[r2SCAN] F2OSr2 (space group P3m1): total (electronic + ionic) dielectric constant = 10.1
[r2SCAN] NaBe2(BO3)F2 (space group P21): net magnetic moment μ = 0.00 μ_B/atom
[r2SCAN] lutetium nickel germanide Lu3Ni2Ge3 (space group Cmcm): root mean square Fermi velocity = 4.19 10⁵ m/s
[r2SCAN] manganese rhodium hydride Mn2RhH (space group I-4m2): enthalpy of formation = -0.22 eV/atom
[r2SCAN+rVV10] rubidium potassium gold chloride Rb3KAuCl3 (space group Amm2): net magnetic moment μ = 0.00 μ_B/atom
[r2SCAN+rVV10] calcium gallium oxide CaGa4O7 (space group C2/c): enthalpy of formation = -2.34 eV/atom
[r2SCAN] intermetallic Ta6NbAl (space group Pmn2_1): enthalpy of formation = -0.13 eV/atom
[r2SCAN] SSeZr (space group P3m1): enthalpy of formation = -1.69 eV/atom
[r2SCAN] lithium copper sulfide LiCu3S2 (space group P-4m2): high-frequency dielectric constant ε_∞ (r2SCAN) = 10.96
[r2SCAN+rVV10] ClTe2 (space group Pnma): mean atomic volume = 31.2 Å³ per atom
[r2SCAN+rVV10] lithium bismuth sulfide LiBiS2 (space group I4_1/amd): crystal density = 5.46 g cm⁻³, E_hull (compound itself excluded from the hull) = 13 meV atom⁻¹, E_coh = 3.43 eV/atom
[HSE06] Li5N2H (space group Imm2): calculated minimum direct energy gap = 2.49 eV
[r2SCAN] barium lanthanum copper antimonide BaLaCu2Sb2 (space group P-6m2): calculated E_gap = 0.00 eV
[r2SCAN+rVV10] rubidium magnesium chloride Rb3Mg2Cl7 (space group I4/mmm): net magnetic moment μ = 0.00 μ_B/atom
[HSE06] zinc tin telluride Zn2SnTe4 (space group I-4): calculated E_gap = 1.19 eV
[r2SCAN] YAuSn (space group P63mc): enthalpy of formation = -0.91 eV/atom